Formula	System	Method	Remark	Elastic constant C44 [GPa]	Elastic constant C55 [GPa]	Elastic constant C66 [GPa]
polar orthorhombic (Pca21) HfO2 with Ca on 3.12% of the cation sites and Ta on 6.25% of the cation sites	stress-free, one quasi-random Hf29Ta2CaO64 cell, single domain, axis 1 the long one and 3 along the polarization as counted from fluorite	LDA	not checked against measurements	94	100	141
6.25 cat% Al-doped polar orthorhombic ZrO2 (Pca21) with charge-compensating vacancies on 1.56% of the oxygen sites and dopants sequentially filling neighboring cation layers perpendicular to the c axis	stress-free Zr30Al2O63 cell, monodomain, 1 = long axis, 3 = polarization direction with fluorite as the nonpolar reference	r²SCAN+rVV10	not checked against measurements	76	69	112
Hf0.5Zr0.5O2:(Ba,W) in the polar Pca2₁ phase, on 6.25% and 6.25% of cation sites respectively	mechanically free, single Hf14Zr14Ba2W2O64 SQS, monodomain, long axis as 1, polarization as 3, sign of P taken from the fluorite reference	LDA	not checked against measurements	80	75	111
Sn-doped polar orthorhombic ZrO2 (Pca2₁) with Sn on 6.25% of cation sites	single-domain (111) epitaxial film at +2% in-plane biaxial strain, single Zr30Sn2O64 SQS, 1 ∥ long axis, 3 ∥ polarization defined relative to the fluorite phase	r²SCAN	not checked against measurements	79	46	93